Calculations on C2HNBr3 (P-1) with r2SCAN+D4 yield a density of 3.20 g/cm3 and an energy relative to the most stable decomposition products of 218 meV/atom.

With r2SCAN meta-GGA, we obtain for Rh6Ca5Ge6 (Im-3m) a density of 6.42 g/cm3, a cohesive energy E_c of 4.64 eV atom⁻¹ and a total density of states (TDOS) at E_F of 0.69 per eV per atom.